Computed values

At the r²SCAN level, the (001) surface of rock-salt ScN (Fm-3m) (9.0 Å film) (remark: doubtful: it includes the strain energy of another functional's geometry) shows a surface energy σ of 1.33 J/m^2.
According to PW91, AgAuSSe (11-20) (R3m) (4.0 Å film) (remark: doubtful: it includes the strain energy of another functional's geometry) has a surface energy σ of 0.05 J/m^2.
According to PET-MAD-S 1.6 (machine-learned potential), ordered Mg0.5Zn0.5O (11-20) (P3m1) (4.9 Å film) has a surface energy σ of 1.39 J/m^2.
According to BKS (force field), the (010) face of silicon dioxide (SiO2) (Pna21) (14.3 Å film) (remark: doubtful) has a surface energy σ of 2.80 J/m^2. Measurements on SiO2 (amorphous) find a mean surface energy of 0.27 J/m² (surface enthalpy).
At the r²SCAN level, HfTaNbC3 (100) (Imm2) (9.5 Å film) shows a surface energy σ of 3.54 J/m^2.
At the PBE level, the (110) surface of TaW3 (Fm-3m) (9.0 Å film) shows a surface energy σ of 3.21 J/m^2.
At the PBE+D3(BJ) level, hcp potassium metal (0001) (15.6 Å film) (remark: doubtful: it includes the strain energy of another functional's geometry) shows a surface energy σ of 0.14 J/m^2. In experiments on K (bcc, Im-3m), the mean surface energy is 0.149 J/m².
According to PBE, HfMoSi (010) (Pnma) (5.2 Å film) (remark: doubtful: it includes the strain energy of another functional's geometry) has a surface energy σ of 2.72 J/m^2.
At the revPBE level, L12 Fe3Pd (111) (4.3 Å film) (remark: doubtful: it includes the strain energy of another functional's geometry) shows a surface energy σ of 1.66 J/m^2.
According to MEAM (force field), the (001) surface of PtNi2 (Immm) (3.9 Å film) has a surface energy σ of 1.53 J/m^2.
According to PBE+D3, the (11-20) surface of Al3P2As (P3m1) (5.9 Å film) (remark: doubtful: it includes the strain energy of another functional's geometry) has a surface energy σ of 1.10 J/m^2.
At the r²SCAN level, the (001) surface of KNaTe (Pnma) (13.9 Å film) shows a surface energy σ of 0.32 J/m^2.
At the PBEsol level, GaVC2 (11-20) (P63mc) (4.9 Å film) shows a surface energy σ of 2.09 J/m^2.
At the PBE level, the (11-20) surface of InGaBi2 (P3m1) (9.2 Å film) (remark: doubtful: it includes the strain energy of another functional's geometry) shows a surface energy σ of 0.22 J/m^2.
At the PBE level, PtNiSi2 (010) (Pmc21) (11.7 Å film) shows a surface energy σ of 1.96 J/m^2.
According to EAM (force field), NiAgCu2 (110) (P4mm) (5.7 Å film) has a surface energy σ of 1.32 J/m^2.